First-principles data

At the PBEsol on r2SCAN+rVV10 geometries level, a shorted capacitor of wurtzite Zn0.67Mg0.33O (0001) between N-ended TiN(111) electrodes (8 cation planes thick, ordered alloy with zigzag chains of the rarer cation, rock-salt TiN strained to fit the film, abrupt single-domain model) (remark: the same calculation in r2SCAN+rVV10 missed its lab check; the electrode is strained by up to 6.1%; an electrode reconstructed; a band edge is near the Fermi level in r2SCAN+rVV10, so carriers may spill into the film; includes any change in the interface's bonding) shows an n-type Schottky barrier for P away from the electrode relative to P toward it of -0.69 eV.

At the r2SCAN+rVV10 level, an O atom (in C8H21HfO4; bonded to C and Hf; one of 3 alike) of reacted Hf(OEt)4 (turned into C8H21HfO4 (with H from the slab, on O)) on (101) face of alpha-cristobalite SiO$_2$ carrying 4.9 hydroxyls per square nanometre as single silanols (coverage 0.61 per nm²) (remark: other products may be lower) shows an interatomic distance between bonded O and C atoms of 1.40 Å, an interatomic distance between bonded O and Hf atoms of 1.92 Å and a Δz above the uppermost heavy atom of the adsorbate-free surface of 2.5 Å.